With GGA-PBEsol, we obtain for CdSbSnBr (Pmmn) (+0.75% uniaxial strain along [010]) a DOS near E<sub>F</sub> (about ±0.2 eV) of 0.273 states/eV per atom, an energy relative to the unstrained structure of 0.157 meV per atom and a uniaxial stress σ (positive in tension) of 0.191 GPa.

With r²SCAN, we obtain for ordered EuCd<sub>0.5</sub>Zn<sub>0.5</sub> (P4/mmm, tetragonal) (at 1 GPa) (remark: doubtful) a DOS near E<sub>F</sub> (about ±0.2 eV) of 1.224 states/eV per atom, a mean carrier speed at the Fermi energy of 2.472 10⁵ m/s and a spin polarisation near the Fermi level of 59.04 %.

Calculations on K2CoPdF6 (P4/mmm) with LDA (remark: doubtful: a missing or small moment may come from starting with too little spin, or none) yield a DOS near E<sub>F</sub> (about ±0.2 eV) of 0.723 states/eV per atom and a spin polarisation near the Fermi level of -74.04 %.

Calculations on ZnNTe<sub>3</sub> (C2/m, monoclinic) with PBE+D3(BJ) yield a DOS near E<sub>F</sub> (about ±0.2 eV) of 0.507 states/eV per atom.